Formula	Space group	System	Method	Remark	Electron effective mass [m_0]	expt.
wurtzite-stannite Cu2CdGeS4	Pmn21	-	r2SCAN	-	0.15	-
SrBi2TiO6	R3	-	SG4	doubtful	1.88	-
montroydite (mercury monoxide)	-	-2.4% strain applied along the [010] axis	r2SCAN+D3(BJ)	doubtful: two programs disagree under rev-vdW-DF2	1.32	-
manganese fluorotitanate	P-1	-	r2SCAN	doubtful	5.16	-
InAl2GaP3Sb	Imm2	-	r2SCAN	-	0.25	-
C18H4Cl4As4S4	P-1	+3% strain applied along the [001] axis	rVV10	-	1.69	-
Hf2GeSiO8	P-4m2	biaxial ε_∥ = +0.5%, (001) plane	PBEsol	-	0.58	-
K2SI3Br3	Fmm2	-	mTASK	-	0.37	-
zinc telluride	P6422	biaxial ε_∥ = -3%, (10-10) plane	SG4	-	0.06	unstrained ZnTe (phase not stated): electron mass = 0.122 m_e (3.5 K, cyclotron resonance)
YAuO2	P63/mmc	uniaxial strain ∥ [11-20]: +3%, transverse dimensions constant	PBEsol	-	0.44	-
C12H16Cl4N2O6Pt	P-1	P = 8 GPa	rVV10	doubtful: the cell isn't fully relaxed	1.25	-
CsKPdSe2	Imm2	-	TASK	-	0.95	-
SrBi2O4	C2/m	-	LDA	-	0.44	-
K5AgO2Se	P4/mmm	uniaxial strain ∥ [001]: +2%, transverse dimensions constant	PBEsol+D3	-	0.45	-
lithium gallium diselenide	I-42d	in the unit cell of LiAlSe2	r2SCAN	-	0.28	-
lithium trisilicate	Pbcm	+0.8% strain applied along the [100] axis	r2SCAN	-	0.55	-
Li4Sc3InTe8	C2/m	-	r2SCAN	doubtful: the gap is so narrow that the bands may be inverted	0.19	-
plumbic bromide	C2/c	P = 8 GPa	mBEEF	doubtful	1.21	-
Mg4Cd4Te3SSe4	P1	-	r2SCAN	-	0.26	-
In2Ga2GeO8	C2/m	biaxial ε_∥ = -1%, (001) plane	PBEsol	-	0.24	-
CsIBr6	C2/m	-	WC	doubtful	0.24	-
orthorhombic tridymite (SiO2)	C2221	+2% uniaxial strain along [100], other dimensions held	PBEsol	-	0.56	SiO2 (amorphous): electron mass = 0.5 m_e (film, tunnelling effective mass, thermally grown thin oxide, Fowler-Nordheim tunnelling)
C8H2Cl4O4	C2/m	-	r2SCAN+rVV10	doubtful	2.09	-
Pb2BeCd3Se6	P3m1	-	r2SCAN	-	0.66	-
cesium hexafluorostannate(IV)	Fm-3m	-	PBEsol	-	0.70	-
tetragonal scheelite bismuth vanadium tetraoxide	-	uniaxial strain ∥ [001]: -3%, transverse dimensions constant	PBEsol	-	1.02	-
KCaSbBr2Cl4	C2	-	r2SCAN	-	1.11	-
MgZnSe2	R3m	+2.4% biaxial strain in the (10-10) plane	PBEsol	-	0.12	-
AsIn2AlO6	R3	-	AM05	-	1.53	-
C6H10N2O4	Ibam	P = 4 GPa	rVV10	-	2.87	-
La3YLu2O9	P3m1	(10-10) biaxial strain, ε_∥ = -3%, ε_⊥ = 0	PBEsol	-	1.73	-
BaAgBiTe3	P21/m	-	r2SCAN	-	0.25	-